Relaxed structures from a DFT study of an O vacancy near the interface of SiO2 on the polar faces of GaN

They can include metastable forms and reference structures, such as a clean host or a free molecule. Learned potentials proposed many of the starting structures, and made any amorphous part.

A reaction's end (FGa79H7N75O72Si33), relaxed in r2SCAN:
267
Lattice="11.4786 0 0 -0.4415 11.4701 0 0.483 -0.349 25.1699" pbc="T T T"
N 2.294 8.876 0.426
N 8.431 7.24 0.533
N 4.582 11.138 0.612
N 9.362 4.21 0.697
N 6.229 4.9 0.733
N 3.204 5.755 0.716
N 0.098 6.507 0.706
N 5.391 8.034 0.7
N 1.878 0.483 0.833
N 0.996 3.492 0.845
N 10.699 9.589 0.821
N 7.709 10.377 0.844
N 10.303 1.211 0.909
N 7.185 1.95 0.893
N 4.098 2.743 0.952
Ga 4.056 9.372 1.224
Ga 7.993 5.455 1.266
Ga 1.863 7.089 1.255
Ga 10.24 7.762 1.256
Ga 7.175 8.578 1.346
Ga 1.021 10.112 1.311
Ga 6.748 0.139 1.389
Ga 3.705 0.906 1.351
Ga 8.966 2.458 1.436
Ga 2.751 4.017 1.434
Ga 11.108 4.765 1.355
Ga 4.981 6.22 1.372
Ga 0.556 1.725 1.496
Ga 5.865 3.21 1.52
Ga 9.444 10.911 1.495
N 1.891 7.072 3.243
N 10.244 7.8 3.244
N 4.084 9.343 3.224
N 6.747 0.146 3.348
N 3.672 0.915 3.33
N 11.141 4.748 3.315
N 8.05 5.519 3.256
N 4.979 6.279 3.313
N 7.18 8.563 3.291
N 1.017 10.095 3.275
N 0.581 1.701 3.417
N 8.947 2.463 3.388
N 5.861 3.214 3.434
N 2.761 4 3.367
N 9.412 10.869 3.418
Ga 3.208 5.795 3.947
Ga 0.116 6.547 3.902
Ga 8.501 7.284 3.937
Ga 5.403 8.073 3.928
Ga 2.341 8.839 3.931
Ga 10.74 9.564 3.946
Ga 1.908 0.399 3.967
Ga 10.286 1.195 4.022
Ga 7.186 1.926 4.01
Ga 4.077 2.703 4.005
Ga 0.994 3.499 3.996
Ga 9.371 4.266 3.961
Ga 6.309 5.02 3.981
Ga 7.63 10.342 3.977
Ga 4.538 11.104 3.963
N 1.901 0.401 5.922
N 7.178 1.94 5.946
N 1.002 3.485 5.928
N 9.376 4.269 5.913
N 6.307 5.025 5.928
N 3.231 5.786 5.895
N 0.133 6.545 5.876
N 8.51 7.299 5.9
N 5.426 8.073 5.899
N 2.354 8.85 5.895
N 10.754 9.578 5.899
N 7.638 10.347 5.931
N 4.549 11.112 5.927
N 10.293 1.187 5.968
N 4.08 2.714 5.956
Ga 8.946 2.476 6.535
Ga 11.154 4.756 6.533
Ga 1.911 7.061 6.511
Ga 10.277 7.811 6.537
Ga 9.422 10.842 6.541
Ga 6.758 0.153 6.571
Ga 3.657 0.913 6.564
Ga 0.603 1.694 6.568
Ga 5.862 3.24 6.558
Ga 2.755 4.017 6.559
Ga 8.057 5.531 6.592
Ga 4.987 6.294 6.573
Ga 7.191 8.567 6.568
Ga 4.115 9.334 6.58
Ga 1.022 10.101 6.579
N 1.944 7.069 8.442
N 6.777 0.164 8.529
N 3.662 0.917 8.519
N 0.627 1.686 8.526
N 8.94 2.477 8.462
N 5.858 3.251 8.506
N 2.733 4.032 8.501
N 11.159 4.739 8.477
N 5.002 6.295 8.537
N 10.279 7.815 8.492
N 7.21 8.575 8.532
N 9.451 10.831 8.488
N 8.044 5.529 8.556
N 4.139 9.337 8.558
N 1.031 10.108 8.558
Ga 10.286 1.193 9.011
Ga 0.176 6.542 9.014
Ga 7.185 1.976 9.131
Ga 4.065 2.749 9.067
Ga 9.39 4.244 9.129
Ga 4.566 11.149 9.143
Ga 1.925 0.41 9.239
Ga 0.991 3.48 9.191
Ga 6.275 5.008 9.244
Ga 3.231 5.795 9.185
Ga 8.528 7.303 9.196
Ga 5.474 8.048 9.211
Ga 2.349 8.816 9.163
Ga 10.76 9.562 9.204
Ga 7.69 10.361 9.151
N 10.261 1.208 10.887
N 0.249 6.55 10.883
N 4.012 2.781 10.953
N 7.16 1.993 11.08
N 9.381 4.236 11.064
N 3.255 5.793 11.107
N 2.391 8.823 11.12
N 7.764 10.39 11.091
N 4.575 11.167 11.145
N 0.925 3.456 11.211
N 8.533 7.291 11.172
N 5.511 8.076 11.231
N 10.802 9.511 11.248
N 1.965 0.412 11.291
N 6.23 4.984 11.262
Ga 4.149 9.355 11.507
Ga 11.127 4.867 11.617
Ga 9.564 10.937 11.646
Ga 6.842 0.192 11.688
Ga 3.772 1.068 11.738
Ga 0.472 1.599 11.722
Ga 8.959 2.446 11.665
Ga 5.746 3.144 11.726
Ga 10.368 7.619 11.683
Ga 2.742 4.027 11.792
Ga 8.037 5.472 11.764
Ga 1.92 7.018 11.809
Ga 7.302 8.646 11.866
Ga 4.935 6.302 11.982
Ga 1.098 10.048 11.955
O 10.648 6.06 13.076
O 11.159 0.455 13.157
O 4.908 2.06 13.215
H 2.755 3.981 13.315
H 1.738 6.901 13.318
O 9.105 2.077 13.434
O 6.92 0.039 13.454
O 8.189 5.336 13.553
O 7.481 9.018 13.646
O 1.32 9.62 13.696
O 4.818 6.498 13.805
Si 10.009 1.01 14.226
Si 9.6 5.62 14.256
Si 7.296 10.464 14.353
F 4.169 10.73 14.629
O 8.77 11.126 14.658
Si 4.969 2.493 14.803
O 6.074 3.693 14.86
O 10.101 4.308 15.031
O 3.245 8.241 14.974
Si 3.956 6.786 15.148
Si 2.012 9.315 15.119
O 3.511 2.99 15.29
O 2.84 5.59 15.307
O 9.588 6.889 15.265
O 10.696 1.742 15.486
O 0.983 3.644 15.676
O 6.416 10.423 15.725
H 2.311 10.597 15.749
O 5.459 1.312 15.793
Si 2.512 4.12 15.896
Si 5.012 11.172 15.925
Si 10.915 3.279 15.966
O 7.368 5.832 16.028
Si 6.785 4.314 16.181
O 1.054 8.653 16.256
Si 8.489 6.949 16.437
O 4.802 6.824 16.58
O 7.896 3.279 16.728
O 8.053 8.498 16.654
O 10.369 9.767 17.032
O 5.627 4.454 17.312
O 4.389 10.75 17.355
O 10.352 3.36 17.503
O 2.677 4.16 17.475
Si 0.336 9.254 17.558
Si 8.856 9.584 17.56
O 8.103 11 17.738
Si 5.281 5.943 17.883
O 9.112 6.477 17.855
Si 8.819 3.203 18.073
O 1.074 10.508 18.335
O 0.24 8.022 18.608
O 6.616 6.436 18.716
O 8.556 1.834 18.882
Si 2.781 4.816 18.922
Si 4.479 11.202 18.93
O 4.081 5.794 18.956
Si 8.031 0.32 19.072
O 4.022 1.066 19.134
O 8.361 4.375 19.101
Si 8.158 5.985 19.077
O 9.025 9.041 19.076
O 6.439 0.2 19.201
O 1.465 5.688 19.267
Si 0.971 7.146 19.751
Si 0.802 11.16 19.82
O 2.93 3.54 19.876
O 4.017 9.957 19.896
O 1.651 1.25 20.018
Si 3.121 1.968 20.147
O 10.719 10.925 20.131
O 2.293 7.934 20.242
Si 9.405 10.009 20.327
O 8.207 11.098 20.419
O 8.659 6.592 20.483
O 11.314 6.905 20.897
Si 2.879 9.305 20.881
O 1.667 10.376 20.937
Si 9.82 7.292 21.372
O 9.634 8.905 21.476
O 3.893 2.033 21.565
O 5.322 -0.016 22.327
O 3.243 8.921 22.425
Si 4.801 1.438 22.745
O 9.64 6.733 22.9
O 5.713 8.968 23.424
O 6.017 2.236 23.474
O 4.894 4.472 23.503
O 11.052 4.584 23.537
O 1.119 7.667 23.509
O 9.763 2.23 23.621
O 8.336 4.393 23.62
O 2.307 5.058 23.556
O 1.109 1.201 23.719
O 6.956 6.576 23.674
O 7.772 -0.224 23.812
O 4.259 6.918 23.801
Si 2.296 8.715 23.751
O 8.305 8.664 23.804
O 1.662 10.22 23.834
Ga 5.588 10.708 23.795
O 9.899 10.669 23.818
O 3.688 1.06 23.93
Ga 6.578 3.985 23.94
Ga 0.736 5.915 23.907
Si 9.772 3.773 24.039
Si 8.497 7.083 23.976
Ga 10.85 0.906 24.107
Si 3.756 5.391 24.089
Si 5.715 7.568 24.1
Si 2.307 0.296 24.241
Si 8.432 10.192 24.243
H 7.651 1.56 25.037
H 1.49 3.092 24.991
H 11.127 9.356 24.973
H 4.645 2.409 25.105

A reaction's end (FGa79H7N75O72Si33), relaxed in r2SCAN:
267
Lattice="11.4786 0 0 -0.4415 11.4701 0 0.483 -0.349 25.1699" pbc="T T T"
N 2.285 8.869 0.43
N 8.446 7.223 0.51
N 4.581 11.133 0.593
N 9.366 4.201 0.694
N 6.237 4.902 0.738
N 3.211 5.755 0.706
N 0.103 6.498 0.709
N 5.401 8.032 0.677
N 1.871 0.48 0.844
N 0.995 3.488 0.841
N 10.694 9.582 0.82
N 7.706 10.373 0.833
N 10.3 1.208 0.9
N 7.183 1.944 0.888
N 4.097 2.744 0.959
Ga 4.06 9.367 1.208
Ga 3.704 0.902 1.339
Ga 8.001 5.452 1.266
Ga 1.865 7.08 1.257
Ga 10.239 7.753 1.25
Ga 7.185 8.569 1.323
Ga 1.011 10.109 1.317
Ga 6.744 0.132 1.378
Ga 8.961 2.45 1.431
Ga 2.749 4.017 1.427
Ga 11.107 4.757 1.356
Ga 4.986 6.224 1.364
Ga 0.548 1.724 1.496
Ga 5.868 3.206 1.518
Ga 9.438 10.908 1.487
N 1.883 7.061 3.238
N 10.235 7.791 3.238
N 4.078 9.333 3.207
N 6.739 0.137 3.337
N 3.664 0.906 3.32
N 11.13 4.739 3.314
N 8.044 5.511 3.254
N 4.974 6.273 3.305
N 7.176 8.553 3.274
N 1.005 10.085 3.276
N 0.567 1.696 3.415
N 8.936 2.453 3.382
N 5.857 3.208 3.43
N 2.752 3.996 3.358
N 9.401 10.861 3.408
Ga 3.203 5.788 3.938
Ga 0.105 6.54 3.895
Ga 8.491 7.276 3.934
Ga 5.4 8.066 3.917
Ga 2.337 8.829 3.917
Ga 10.722 9.555 3.939
Ga 4.531 11.094 3.948
Ga 1.898 0.394 3.955
Ga 10.271 1.184 4.017
Ga 7.176 1.915 4.009
Ga 4.072 2.697 3.988
Ga 0.987 3.493 3.989
Ga 9.359 4.254 3.959
Ga 6.301 5.012 3.979
Ga 7.62 10.331 3.97
N 1.88 0.392 5.908
N 7.162 1.925 5.946
N 4.069 2.707 5.934
N 0.988 3.478 5.921
N 9.356 4.251 5.91
N 6.292 5.012 5.928
N 3.22 5.777 5.884
N 0.114 6.536 5.868
N 8.49 7.285 5.898
N 5.415 8.063 5.89
N 2.343 8.834 5.877
N 10.725 9.566 5.891
N 7.622 10.333 5.926
N 4.535 11.099 5.909
N 10.268 1.171 5.961
Ga 3.645 0.908 6.532
Ga 0.573 1.685 6.547
Ga 8.928 2.458 6.543
Ga 2.749 4.006 6.541
Ga 11.132 4.747 6.518
Ga 1.895 7.047 6.495
Ga 10.255 7.799 6.531
Ga 1 10.08 6.543
Ga 9.399 10.831 6.549
Ga 6.74 0.136 6.57
Ga 5.844 3.224 6.56
Ga 8.042 5.517 6.591
Ga 4.973 6.286 6.569
Ga 7.175 8.557 6.572
Ga 4.102 9.325 6.566
N 1.919 7.048 8.426
N 6.747 0.138 8.524
N 3.634 0.915 8.472
N 0.583 1.685 8.503
N 8.918 2.449 8.474
N 5.832 3.229 8.508
N 2.729 4.024 8.481
N 11.124 4.731 8.46
N 4.983 6.285 8.534
N 10.247 7.799 8.488
N 7.188 8.562 8.54
N 4.118 9.327 8.543
N 0.998 10.072 8.509
N 9.419 10.817 8.506
N 8.028 5.509 8.557
Ga 10.256 1.171 9.042
Ga 0.148 6.529 8.997
Ga 1.894 0.384 9.136
Ga 7.156 1.944 9.136
Ga 4.036 2.724 9.085
Ga 0.982 3.492 9.127
Ga 9.364 4.217 9.135
Ga 2.33 8.8 9.118
Ga 4.521 11.154 9.135
Ga 6.256 4.99 9.235
Ga 3.211 5.785 9.175
Ga 8.498 7.286 9.203
Ga 5.449 8.04 9.212
Ga 10.733 9.543 9.193
Ga 7.654 10.347 9.187
N 10.257 1.17 10.949
N 0.219 6.521 10.867
N 3.97 2.761 10.97
N 1.881 0.373 11.111
N 7.136 1.95 11.073
N 0.929 3.478 11.141
N 9.356 4.191 11.078
N 3.222 5.799 11.104
N 2.373 8.812 11.08
N 7.717 10.377 11.132
N 4.485 11.194 11.105
N 6.216 4.974 11.238
N 8.5 7.272 11.186
N 5.472 8.07 11.241
N 10.787 9.465 11.246
Ga 0.518 1.641 11.483
Ga 4.13 9.382 11.489
Ga 11.102 4.839 11.595
Ga 6.755 0.175 11.729
Ga 8.922 2.397 11.697
Ga 5.737 3.137 11.718
Ga 10.339 7.583 11.669
Ga 9.512 10.878 11.74
Ga 3.67 1.071 11.822
Ga 2.732 4.024 11.792
Ga 8.015 5.446 11.773
Ga 1.883 7.018 11.781
Ga 1.092 10.056 11.777
Ga 7.261 8.63 11.91
Ga 4.917 6.279 11.956
O 10.644 6.002 13.07
O 5.096 2.157 13.189
O 10.725 -0.008 13.338
H 2.669 4.025 13.314
H 1.644 7.109 13.292
O 8.875 1.899 13.438
O 6.016 11.116 13.413
F 2.786 1.057 13.476
O 8.181 5.295 13.564
O 7.43 8.916 13.713
O 1.988 10.13 13.677
H 2.036 11.146 13.722
O 4.805 6.327 13.791
Si 9.698 0.821 14.317
Si 9.607 5.537 14.253
Si 6.941 10.288 14.446
Si 4.968 2.407 14.79
O 3.285 8.121 14.917
O 8.228 11.181 14.932
O 6.14 3.522 15.013
O 10.117 4.194 14.974
Si 3.971 6.648 15.134
Si 2.707 9.603 15.168
O 3.567 3.03 15.298
O 2.767 5.555 15.335
O 9.642 6.783 15.293
O 10.558 1.623 15.447
O 5.153 1.017 15.603
O 0.988 3.475 15.661
O 5.91 10.087 15.701
Si 10.9 3.142 15.921
Si 2.486 4.054 15.906
Si 4.53 10.915 15.986
O 7.425 5.755 16.097
O 1.508 9.577 16.243
Si 6.827 4.231 16.275
O 4.835 6.715 16.545
Si 8.553 6.893 16.47
O 8.192 8.471 16.677
O 7.949 3.208 16.805
O 10.489 9.861 16.855
O 5.671 4.387 17.405
O 10.411 3.286 17.483
O 2.632 4.13 17.495
Si 0.491 9.601 17.495
Si 9.012 9.617 17.5
O 4.181 10.78 17.563
O 8.082 10.925 17.715
Si 5.313 5.896 17.894
O 9.169 6.447 17.9
Si 8.902 3.147 18.115
O 0.556 8.183 18.293
O 0.919 10.812 18.502
O 6.65 6.394 18.721
O 8.659 1.766 18.906
Si 2.757 4.871 18.905
O 4.08 5.82 18.93
Si 8.02 0.286 19.029
O 9.393 9.164 19.018
Si 4.885 -0.169 19.072
O 8.447 4.332 19.14
Si 8.19 5.938 19.093
O 6.426 0.298 19.16
O 1.472 5.813 19.181
O 3.998 1.167 19.315
Si 1.015 7.308 19.588
O 2.895 3.662 19.948
Si 1.192 -0.134 20.041
O 4.055 10.057 20.062
O 2.295 8.047 20.239
O 1.636 1.405 20.277
Si 3.113 2.111 20.301
Si 9.443 10.079 20.364
O 8.132 11.015 20.369
O 10.688 11.105 20.447
O 8.636 6.607 20.486
O 11.264 7.133 20.65
Si 2.875 9.38 20.954
O 1.671 10.459 21.033
Si 9.809 7.356 21.315
O 9.53 8.942 21.492
O 3.928 2.214 21.69
O 5.342 0.059 22.324
O 3.235 8.947 22.483
Si 4.819 1.49 22.809
O 9.69 6.758 22.844
O 5.734 8.97 23.39
O 4.915 4.483 23.494
O 11.065 4.581 23.535
O 2.321 5.06 23.547
O 1.107 7.657 23.502
O 9.761 2.234 23.612
O 6.036 2.25 23.576
O 8.359 4.426 23.621
O 6.977 6.574 23.645
O 1.111 1.205 23.722
O 7.781 -0.237 23.789
O 4.277 6.922 23.79
O 8.323 8.645 23.817
Si 2.268 8.714 23.783
Ga 5.593 10.71 23.766
O 9.905 10.664 23.815
Ga 0.75 5.905 23.919
Si 8.532 7.06 23.939
O 1.613 10.211 23.867
O 3.691 1.032 23.953
Si 9.783 3.774 24.039
Ga 6.598 4.019 23.96
Ga 10.846 0.905 24.096
Si 3.771 5.396 24.078
Si 5.735 7.571 24.074
Si 8.438 10.18 24.232
Si 2.296 0.289 24.254
H 7.637 1.563 25.032
H 1.485 3.084 24.987
H 11.123 9.353 24.973
H 4.666 2.421 25.115

A reaction's end (FGa79H7N75O72Si33), relaxed in r2SCAN:
267
Lattice="11.4786 0 0 -0.4415 11.4701 0 0.483 -0.349 25.1699" pbc="T T T"
N 2.289 8.853 0.432
N 8.455 7.208 0.485
N 4.579 11.116 0.604
N 9.367 4.187 0.7
N 3.212 5.737 0.716
N 0.108 6.484 0.717
N 5.402 8.011 0.68
N 6.239 4.885 0.75
N 10.694 9.566 0.825
N 7.705 10.355 0.832
N 1.868 0.459 0.853
N 10.297 1.194 0.91
N 7.181 1.927 0.904
N 0.995 3.47 0.855
N 4.094 2.727 0.981
Ga 4.06 9.347 1.216
Ga 8.003 5.443 1.264
Ga 1.869 7.064 1.268
Ga 10.239 7.737 1.252
Ga 7.189 8.547 1.315
Ga 1.013 10.087 1.323
Ga 6.743 0.112 1.389
Ga 3.7 0.884 1.354
Ga 8.959 2.436 1.442
Ga 2.746 4.001 1.446
Ga 11.108 4.742 1.366
Ga 4.985 6.206 1.376
Ga 0.547 1.704 1.509
Ga 5.865 3.189 1.534
Ga 9.436 10.89 1.493
N 10.225 7.767 3.243
N 4.068 9.309 3.218
N 6.726 0.113 3.348
N 3.653 0.882 3.336
N 11.122 4.715 3.323
N 8.034 5.49 3.256
N 4.963 6.249 3.316
N 1.876 7.037 3.252
N 7.166 8.528 3.271
N 0.997 10.061 3.284
N 0.559 1.669 3.427
N 8.925 2.432 3.394
N 5.844 3.185 3.447
N 2.742 3.971 3.378
N 9.39 10.838 3.417
Ga 0.095 6.514 3.907
Ga 8.479 7.254 3.939
Ga 5.39 8.042 3.925
Ga 2.324 8.806 3.932
Ga 10.715 9.531 3.948
Ga 1.887 0.367 3.973
Ga 10.261 1.162 4.029
Ga 7.164 1.891 4.018
Ga 4.059 2.669 4.011
Ga 0.974 3.466 4.005
Ga 9.348 4.234 3.968
Ga 6.291 4.99 3.989
Ga 3.193 5.763 3.958
Ga 7.607 10.304 3.973
Ga 4.517 11.07 3.965
N 1.863 0.359 5.928
N 0.966 3.442 5.937
N 9.337 4.228 5.92
N 6.271 4.984 5.938
N 3.201 5.742 5.906
N 0.095 6.502 5.881
N 8.466 7.258 5.902
N 5.392 8.031 5.899
N 2.318 8.807 5.893
N 10.712 9.537 5.902
N 7.596 10.302 5.929
N 4.51 11.069 5.93
N 10.252 1.146 5.974
N 7.139 1.896 5.955
N 4.046 2.67 5.963
Ga 8.904 2.434 6.545
Ga 11.115 4.71 6.537
Ga 1.876 7.018 6.511
Ga 10.231 7.767 6.534
Ga 9.374 10.8 6.544
Ga 6.718 0.107 6.579
Ga 3.619 0.869 6.572
Ga 0.561 1.65 6.572
Ga 5.824 3.198 6.572
Ga 2.72 3.971 6.566
Ga 8.019 5.49 6.603
Ga 4.955 6.256 6.59
Ga 7.149 8.526 6.585
Ga 4.077 9.288 6.581
Ga 0.982 10.054 6.577
N 1.897 7.013 8.439
N 6.716 0.108 8.536
N 3.601 0.863 8.53
N 0.566 1.634 8.532
N 8.879 2.428 8.473
N 5.804 3.203 8.524
N 2.685 3.97 8.509
N 11.105 4.681 8.482
N 10.212 7.76 8.485
N 4.08 9.282 8.549
N 9.381 10.786 8.491
N 7.992 5.478 8.568
N 4.957 6.25 8.557
N 7.148 8.526 8.554
N 0.972 10.049 8.555
Ga 10.223 1.144 9.018
Ga 0.121 6.494 8.992
Ga 7.123 1.916 9.146
Ga 4.015 2.691 9.087
Ga 9.333 4.193 9.14
Ga 1.855 0.349 9.228
Ga 0.941 3.425 9.196
Ga 3.182 5.733 9.181
Ga 8.463 7.251 9.216
Ga 5.403 8.014 9.249
Ga 2.301 8.761 9.168
Ga 10.686 9.509 9.184
Ga 7.625 10.311 9.178
Ga 4.503 11.08 9.151
Ga 6.228 4.959 9.269
N 10.184 1.154 10.896
N 0.181 6.495 10.854
N 3.955 2.707 10.982
N 7.087 1.92 11.092
N 9.318 4.178 11.081
N 3.198 5.705 11.101
N 2.317 8.754 11.114
N 7.68 10.336 11.13
N 4.484 11.101 11.128
N 0.866 3.389 11.223
N 8.455 7.23 11.2
N 10.69 9.452 11.194
N 1.863 0.33 11.316
N 6.18 4.927 11.299
N 5.415 8.043 11.265
Ga 11.074 4.813 11.596
Ga 6.742 0.129 11.72
Ga 3.683 0.98 11.684
Ga 0.381 1.532 11.727
Ga 8.88 2.388 11.671
Ga 10.301 7.565 11.67
Ga 4.043 9.32 11.661
Ga 9.475 10.88 11.668
Ga 5.691 3.083 11.772
Ga 2.684 3.95 11.819
Ga 7.987 5.412 11.82
Ga 1.854 6.937 11.768
Ga 7.215 8.585 11.906
Ga 0.969 9.936 11.889
Ga 4.865 6.253 11.968
O 10.623 6.041 13.035
O 10.941 0.333 13.185
O 4.971 2.072 13.271
H 2.713 3.844 13.343
H 1.702 6.743 13.273
O 8.905 1.984 13.443
O 6.146 11.229 13.457
O 8.223 5.231 13.612
O 0.889 9.328 13.633
O 7.385 8.889 13.706
F 3.318 9.735 13.693
O 4.682 6.518 13.784
Si 9.796 0.919 14.254
Si 9.659 5.546 14.253
Si 7.059 10.314 14.415
Si 2.058 9.144 14.703
O 8.485 11.093 14.719
Si 5.095 2.456 14.862
O 6.05 3.787 14.877
O 10.309 4.24 14.926
O 2.775 7.795 15.144
Si 3.848 6.57 15.16
H 3.725 11.07 15.229
O 2.908 5.256 15.313
O 9.684 6.801 15.277
O 10.533 1.653 15.492
O 3.61 2.732 15.459
O 1.065 3.304 15.743
O 5.771 1.332 15.818
O 6.125 10.236 15.756
Si 10.948 3.159 15.941
Si 2.566 3.843 16.003
O 7.357 5.983 16.022
O 1.621 9.829 16.105
Si 4.887 11.245 16.08
Si 6.819 4.434 16.151
Si 8.566 7.025 16.409
O 4.745 6.774 16.533
O 7.992 3.443 16.645
O 8.312 8.623 16.582
O 10.604 10.008 16.827
O 5.699 4.493 17.331
Si 0.632 9.732 17.401
Si 9.12 9.745 17.447
O 10.407 3.393 17.466
O 2.668 4.05 17.582
O 4.345 10.943 17.568
O 8.18 11.049 17.667
O 9.133 6.559 17.849
Si 5.293 5.977 17.863
Si 8.864 3.295 18.016
O 0.685 8.278 18.16
O 1.079 10.887 18.463
O 6.617 6.516 18.681
O 8.602 1.909 18.783
Si 2.773 4.901 18.936
O 4.093 5.847 18.928
Si 8.095 0.394 18.989
Si 8.155 6.055 19.041
O 9.455 9.25 18.961
Si 4.972 -0.091 19.112
O 8.393 4.447 19.065
O 1.495 5.881 19.124
O 6.517 0.343 19.232
O 4.089 1.248 19.375
Si 1.047 7.395 19.494
Si 1.302 -0.073 20.001
O 2.931 3.751 20.044
O 4.116 10.094 20.041
O 1.693 1.478 20.246
O 2.308 8.125 20.195
Si 3.166 2.183 20.339
Si 9.527 10.155 20.314
O 8.273 11.165 20.318
O 8.625 6.706 20.433
O 10.806 11.129 20.39
O 11.257 7.241 20.524
Si 2.928 9.426 20.937
O 1.771 10.552 21.029
Si 9.82 7.43 21.255
O 9.547 9.019 21.448
O 3.943 2.251 21.749
O 5.345 0.062 22.339
O 3.253 8.944 22.462
Si 4.829 1.491 22.843
O 9.695 6.792 22.774
O 5.733 8.962 23.404
O 4.928 4.478 23.504
O 11.055 4.6 23.539
O 1.131 7.64 23.486
O 6.049 2.239 23.615
O 9.775 2.235 23.611
O 8.366 4.432 23.627
O 2.327 5.036 23.559
O 6.984 6.572 23.63
O 1.117 1.191 23.732
O 7.783 -0.245 23.793
O 4.275 6.91 23.794
O 8.334 8.642 23.798
Si 2.29 8.701 23.769
Ga 5.595 10.701 23.779
O 9.91 10.662 23.823
Ga 0.766 5.897 23.928
Si 8.547 7.055 23.901
O 1.632 10.197 23.862
O 3.698 1.019 23.977
Si 9.789 3.773 24.045
Ga 6.608 4.013 23.977
Ga 10.85 0.901 24.108
Si 3.776 5.381 24.088
Si 5.739 7.556 24.077
Si 8.442 10.172 24.23
Si 2.301 0.272 24.263
H 7.628 1.549 25.047
H 1.491 3.064 25.001
H 11.123 9.339 24.978
H 4.662 2.408 25.137
